Simulation summary

1. PbTaS₂ (P6₃/mmc): phonons alone in PBEsol, at 300 K electron mean free path at 300 K 15.0 nm
2. ZrGa₃ (I4/mmm): phonons alone in PBEsol, at 300 K electron mean free path at 300 K 12.3 nm
3. NaBi (P4/mmm): phonons alone in PBEsol, at 300 K electron mean free path at 300 K 6.6 nm
4. Mg₆RhCd₂ (P-62m): phonons alone in PBEsol, at 300 K electron mean free path at 300 K 13.9 nm
5. TaNbC₂ (P6₃/mmc): phonons alone in PBEsol, at 300 K electron mean free path at 300 K 9.2 nm
6. CaRh2Ge2 (I4/mmm): phonons alone in PBEsol, at 300 K electron mean free path at 300 K 13.8 nm
7. NaHfZrTe₃ (R3m): phonons alone in PBEsol, at 300 K electron mean free path at 300 K 4.2 nm
8. YbZnGaH (P4/nmm): phonons alone in PBEsol, at 300 K electron mean free path at 300 K 7.3 nm
9. Sc₂AsTe (P6₃/mmc): phonons alone in PBEsol, at 300 K electron mean free path at 300 K 7.8 nm
10. SrRhGe (P4/nmm): phonons alone in PBEsol, at 300 K electron mean free path at 300 K 6.6 nm
11. PtZnGa (F-43m): phonons alone in PBEsol, at 300 K electron mean free path at 300 K 10.6 nm
12. SrHgSn (P6₃mc): phonons alone in PBEsol, at 300 K electron mean free path at 300 K 19.3 nm
13. B2 CoAl (Pm-3m): phonons alone in PBEsol, at 300 K electron mean free path at 300 K 63.9 nm
14. ZrBeGa (P-6m2): phonons alone in PBEsol, at 300 K electron mean free path at 300 K 7.1 nm
15. MgNbNi₂Sb₂ (P-4m2): phonons alone in PBEsol, at 300 K electron mean free path at 300 K 4.3 nm
16. CoNiBe₂ (Fm-3m): phonons alone in PBEsol, at 300 K electron mean free path at 300 K 23.9 nm
17. LiN₂ (P6₃/mmc): phonons alone in PBEsol, at 300 K electron mean free path at 300 K 5.2 nm
18. Ni2ZrSb (P63/mmc): phonons alone in PBEsol, at 300 K electron mean free path at 300 K 4.3 nm
19. YSnSi (Cmcm): phonons alone in PBEsol, at 300 K electron mean free path at 300 K 9.9 nm
20. LuOs₂Si₂ (I4/mmm): phonons alone in PBEsol, at 300 K electron mean free path at 300 K 6.9 nm
21. PdBe₅ (F-43m): phonons alone in PBEsol, at 300 K electron mean free path at 300 K 12.6 nm
22. CaYNiH₅ (I4mm): phonons alone in PBEsol, at 300 K electron mean free path at 300 K 30.8 nm
23. TaH (P3121): phonons alone in PBEsol, at 300 K electron mean free path at 300 K 11.2 nm
24. Sr₂Pd₄P₃ (I-4m2): phonons alone in r2SCAN, at 300 K electron mean free path at 300 K 5.8 nm